According to r²SCAN, Rh3Re4Ge (P-6m2) has a formation energy of 0.02 eV per atom. At the r²SCAN level, ZnCuO2 (P4_2/mmc) shows a formation energy of -1.14 eV per atom. According to r²SCAN, MgFeNi2B2 (P62) (no spin) has a formation energy of -0.21 eV per atom. According to r²SCAN, CoFeMnSi6 (Pmm2) has a formation energy of -0.23 eV per atom.